First-principles data

Calculations on AuRhSn4 (space group No. 123) with r2SCAN meta-GGA yield a modulus of rigidity (G) of 23.9 GPa, an elastic modulus (E) of 65.9 GPa, a Poisson's coefficient ν of 0.38, a crystal density of 9.30 g/cm3, an incompressibility K of 91.9 GPa and a universal elastic anisotropy (A_U) of 0.04.
When Mo2O8Zr (C2/c) is measured, the density is 4.771 g/cm³ (monoclinic, powder, X-ray density, X-ray diffraction). When Mo2O8Zr (ε) is measured, the bulk modulus is 74 GPa. Calculations on monoclinic Mo2O8Zr (space group No. 15) with r2SCAN meta-GGA yield a modulus of rigidity (G) of 45.8 GPa, an elastic modulus (E) of 120 GPa, a Poisson's coefficient ν of 0.31, a crystal density of 4.75 g/cm3, an incompressibility K of 95.0 GPa and a universal elastic anisotropy (A_U) of 1.5.
With r2SCAN meta-GGA, we obtain for GeMgPt (space group No. 216) a modulus of rigidity (G) of 30.8 GPa, an elastic modulus (E) of 84.4 GPa, a Poisson's coefficient ν of 0.37, a crystal density of 8.81 g/cm3, an incompressibility K of 110 GPa and a universal elastic anisotropy (A_U) of 0.05.
Calculations on Y2SbTe (space group P4/mmm) with r²SCAN+rVV10 yield a modulus of rigidity (G) of 39.9 GPa, an elastic modulus (E) of 100 GPa, a Poisson's coefficient ν of 0.25, a crystal density of 6.08 g/cm3, an incompressibility K of 68.1 GPa and a universal elastic anisotropy (A_U) of 1.7.
Calculations on BaGaMg2Si (space group No. 107) with r2SCAN meta-GGA yield a modulus of rigidity (G) of 38.4 GPa, an elastic modulus (E) of 90.6 GPa, a Poisson's coefficient ν of 0.18, a crystal density of 3.80 g/cm3, an incompressibility K of 47.3 GPa and a universal elastic anisotropy (A_U) of 0.27.
With r²SCAN+rVV10, we obtain for La6Sb2As3Te (space group C2/m) a modulus of rigidity (G) of 38.5 GPa, an elastic modulus (E) of 96.6 GPa, a Poisson's coefficient ν of 0.25, a crystal density of 6.22 g/cm3, an incompressibility K of 65.5 GPa and a universal elastic anisotropy (A_U) of 1.3.
Calculations on Pt4TaZn3 (space group No. 123) with r2SCAN meta-GGA yield a modulus of rigidity (G) of 83.0 GPa, an elastic modulus (E) of 220 GPa, a Poisson's coefficient ν of 0.32, a crystal density of 16.4 g/cm3, an incompressibility K of 207 GPa and a universal elastic anisotropy (A_U) of 0.49.
Calculations on N3OY4 (space group No. 221) with r2SCAN meta-GGA yield a modulus of rigidity (G) of 125 GPa, an elastic modulus (E) of 302 GPa, a Poisson's coefficient ν of 0.21, a crystal density of 5.97 g/cm3, an incompressibility K of 170 GPa and a universal elastic anisotropy (A_U) of 0.02.
With r2SCAN meta-GGA, we obtain for AsCoV (space group No. 62) a modulus of rigidity (G) of 107 GPa, an elastic modulus (E) of 266 GPa, a Poisson's coefficient ν of 0.24, a crystal density of 7.95 g/cm3, an incompressibility K of 171 GPa and a universal elastic anisotropy (A_U) of 0.08.
Calculations on LaAu2Al2 (space group I4/mmm) with r2SCAN meta-GGA yield a modulus of rigidity (G) of 36.9 GPa, an elastic modulus (E) of 98.7 GPa, a Poisson's coefficient ν of 0.34, a crystal density of 9.27 g/cm3, an incompressibility K of 102 GPa and a universal elastic anisotropy (A_U) of 0.73.
With r2SCAN meta-GGA, we obtain for InMg2Pd2 (space group No. 127) a modulus of rigidity (G) of 27.2 GPa, an elastic modulus (E) of 74.0 GPa, a Poisson's coefficient ν of 0.36, a crystal density of 7.00 g/cm3, an incompressibility K of 82.6 GPa and a universal elastic anisotropy (A_U) of 1.9.
With r2SCAN meta-GGA, we obtain for IrMgSb (space group No. 216) a modulus of rigidity (G) of 40.4 GPa, an elastic modulus (E) of 109 GPa, a Poisson's coefficient ν of 0.35, a crystal density of 9.35 g/cm3, an incompressibility K of 122 GPa and a universal elastic anisotropy (A_U) of 0.02.
With r2SCAN meta-GGA, we obtain for MnCoRhGe (space group F-43m) a modulus of rigidity (G) of 80.8 GPa, an elastic modulus (E) of 213 GPa, a Poisson's coefficient ν of 0.32, a crystal density of 9.39 g/cm3, an incompressibility K of 198 GPa and a universal elastic anisotropy (A_U) of 0.72.
Calculations on HfZr3Al8 (space group R3m) with r2SCAN meta-GGA yield a modulus of rigidity (G) of 105 GPa, an elastic modulus (E) of 246 GPa, a Poisson's coefficient ν of 0.17, a crystal density of 5.29 g/cm3, an incompressibility K of 123 GPa and a universal elastic anisotropy (A_U) of 0.01.
With r2SCAN meta-GGA, we obtain for Ca2Ru2B2C (space group C2/m) a modulus of rigidity (G) of 46.9 GPa, an elastic modulus (E) of 119 GPa, a Poisson's coefficient ν of 0.27, a crystal density of 4.77 g/cm3, an incompressibility K of 85.7 GPa and a universal elastic anisotropy (A_U) of 0.86.
With r2SCAN meta-GGA, we obtain for Ir4Sb3SnSr2 (space group No. 115) a modulus of rigidity (G) of 41.4 GPa, an elastic modulus (E) of 112 GPa, a Poisson's coefficient ν of 0.35, a crystal density of 10.8 g/cm3, an incompressibility K of 122 GPa and a universal elastic anisotropy (A_U) of 0.18.
With r2SCAN meta-GGA, we obtain for LuPt2B (space group P6222) a modulus of rigidity (G) of 56.8 GPa, an elastic modulus (E) of 154 GPa, a Poisson's coefficient ν of 0.36, a crystal density of 15.2 g/cm3, an incompressibility K of 182 GPa and a universal elastic anisotropy (A_U) of 0.08.
In the lab, CaCO3·6H2O (C2/c) shows a density of 1.8 g/cm³ (ikaite). With r²SCAN+rVV10, we obtain for CaCO3·6H2O (space group C2/c) a modulus of rigidity (G) of 16.8 GPa, an elastic modulus (E) of 44.2 GPa, a Poisson's coefficient ν of 0.31, a crystal density of 1.93 g/cm3, an incompressibility K of 37.8 GPa and a universal elastic anisotropy (A_U) of 1.6.
With r²SCAN+rVV10, we obtain for As4Sn3 (space group No. 215) a modulus of rigidity (G) of 26.1 GPa, an elastic modulus (E) of 65.6 GPa, a Poisson's coefficient ν of 0.26, a crystal density of 5.65 g/cm3, an incompressibility K of 44.9 GPa and a universal elastic anisotropy (A_U) of 0.57.
Calculations on WRu3Si2 (space group P4/mmm) with r2SCAN meta-GGA yield a modulus of rigidity (G) of 144 GPa, an elastic modulus (E) of 372 GPa, a Poisson's coefficient ν of 0.29, a crystal density of 11.5 g/cm3, an incompressibility K of 303 GPa and a universal elastic anisotropy (A_U) of 0.23.
Experimentally, PRhSe (pyrite-type derivative) has a density of 7.26 g/cm³ (298 K, ordered, X-ray density). With r2SCAN meta-GGA, we obtain for PRhSe (space group No. 14) a modulus of rigidity (G) of 87.6 GPa, an elastic modulus (E) of 219 GPa, a Poisson's coefficient ν of 0.25, a crystal density of 6.91 g/cm3, an incompressibility K of 146 GPa and a universal elastic anisotropy (A_U) of 0.54.
With r2SCAN meta-GGA, we obtain for AgEuFSe (space group No. 129) a modulus of rigidity (G) of 28.0 GPa, an elastic modulus (E) of 72.9 GPa, a Poisson's coefficient ν of 0.30, a crystal density of 7.53 g/cm3, an incompressibility K of 61.3 GPa and a universal elastic anisotropy (A_U) of 0.22.
With r2SCAN meta-GGA, we obtain for Fe2La2NSi2 (space group No. 12) a modulus of rigidity (G) of 49.8 GPa, an elastic modulus (E) of 125 GPa, a Poisson's coefficient ν of 0.26, a crystal density of 6.00 g/cm3, an incompressibility K of 82.9 GPa and a universal elastic anisotropy (A_U) of 1.8.
With r2SCAN meta-GGA, we obtain for BaNi4In6 (space group I-42m) a modulus of rigidity (G) of 47.3 GPa, an elastic modulus (E) of 119 GPa, a Poisson's coefficient ν of 0.26, a crystal density of 7.91 g/cm3, an incompressibility K of 81.6 GPa and a universal elastic anisotropy (A_U) of 0.12.
Calculations on Ge3Li2Sm2 (space group No. 63) with r2SCAN meta-GGA yield a modulus of rigidity (G) of 52.9 GPa, an elastic modulus (E) of 126 GPa, a Poisson's coefficient ν of 0.19, a crystal density of 6.35 g/cm3, an incompressibility K of 68.4 GPa and a universal elastic anisotropy (A_U) of 0.28.
With r2SCAN meta-GGA, we obtain for Cd2Rb5Tl11 (space group No. 38) a modulus of rigidity (G) of 7.4 GPa, an elastic modulus (E) of 18.9 GPa, a Poisson's coefficient ν of 0.28, a crystal density of 7.28 g/cm3, an incompressibility K of 14.1 GPa and a universal elastic anisotropy (A_U) of 0.55.
Calculations on SrAg2Sb2 (space group P4/nmm) with r²SCAN+rVV10 yield a modulus of rigidity (G) of 19.8 GPa, an elastic modulus (E) of 53.7 GPa, a Poisson's coefficient ν of 0.35, a crystal density of 7.06 g/cm3, an incompressibility K of 61.6 GPa and a universal elastic anisotropy (A_U) of 0.16.
Calculations on MgRhAu (space group Cm) with r2SCAN meta-GGA yield a modulus of rigidity (G) of 50.6 GPa, an elastic modulus (E) of 136 GPa, a Poisson's coefficient ν of 0.34, a crystal density of 11.4 g/cm3, an incompressibility K of 142 GPa and a universal elastic anisotropy (A_U) of 1.6.
Calculations on Ba8Pd3Pt2 (space group C2/m) with r2SCAN meta-GGA yield a modulus of rigidity (G) of 8.8 GPa, an elastic modulus (E) of 22.8 GPa, a Poisson's coefficient ν of 0.30, a crystal density of 5.51 g/cm3, an incompressibility K of 18.8 GPa and a universal elastic anisotropy (A_U) of 0.25.
Calculations on GeHoMn (space group No. 62) with r2SCAN meta-GGA yield a modulus of rigidity (G) of 53.4 GPa, an elastic modulus (E) of 132 GPa, a Poisson's coefficient ν of 0.24, a crystal density of 8.30 g/cm3, an incompressibility K of 83.5 GPa and a universal elastic anisotropy (A_U) of 0.61.
With r2SCAN meta-GGA, we obtain for Ta2V3Ga (space group R-3m) a modulus of rigidity (G) of 75.6 GPa, an elastic modulus (E) of 201 GPa, a Poisson's coefficient ν of 0.33, a crystal density of 10.8 g/cm3, an incompressibility K of 197 GPa and a universal elastic anisotropy (A_U) of 0.44.
Calculations on CoMnPt2 (space group No. 123) with r2SCAN meta-GGA yield a modulus of rigidity (G) of 89.9 GPa, an elastic modulus (E) of 233 GPa, a Poisson's coefficient ν of 0.30, a crystal density of 14.9 g/cm3, an incompressibility K of 191 GPa and a universal elastic anisotropy (A_U) of 0.74.